DFT results

We ran DFT (PBEsol) on H in an interstitial position (H(i)) in B3 AlP (charge state -1) and found that its radial distance R of the 2 nearest Al atoms from H is 2.01 Å, its hydrogen–aluminum separation for the 3rd to 4th closest neighbouring aluminum atoms is 2.34 Å, its shortest H–P interatomic distance is 2.75 Å, its d(H–P) for the 2nd–5th nearest P atoms is 2.81 Å and its interatomic distance r(H–P) to the 6th closest P atom is 2.88 Å.